## PdAg3 in I4/mmm, (100) surface, 10.3 Å film
revPBE results
DOS within ~0.2 eV of E_F: 0.288 states/eV per atom